Simulation summary

At the OFR2 level, body-centered cubic vanadium shows a spin moment of V of 0.00 μB.
At the rev-vdW-DF2 level, A15 vanadium-gallium in Pm-3n shows a spin moment of V of 0.00 μB.
At the vdW-DF2 level, D022 VPt3 in I4/mmm shows a spin moment of V of 1.16 μB and a spin moment of Pt of 0.07 μB. As measured, VPt3 (phase not stated) has an ordered moment of 1 μB (for V, 1.7 K, atomically ordered).
At the LDA level, A15 V3Si in Pm-3n shows a spin moment of V of 0.00 μB.
According to MS2, A15 V3Ge in Pm-3n has a spin moment of V of 0.12 μB.
According to optB88-vdW, 1T-vanadium(II) chloride has a spin moment of V of 2.33 μB.
According to PBE+D3, calcite-type vanadium borate has a spin moment of V of 1.58 μB.
According to r2SCAN+D4, Heusler Ni2VSn in Fm-3m has a spin moment of V of 1.55 μB.
At the LAK level, full-Heusler Ru2VSi shows a spin moment of V of 0.99 μB.
According to r2SCAN0, NaVSi2O6 in C2/c has a spin moment of V of 1.53 μB.
According to r2SCANh, lacunar spinel AlV4S8 in F-43m has a spin moment of V of 1.63 μB.
According to HSEsol, cubic GaV4Se8 has a spin moment of V of 1.75 μB.
At the PBE0 level, Magnéli phase V5O9 shows a spin moment of V of 1.53 μB.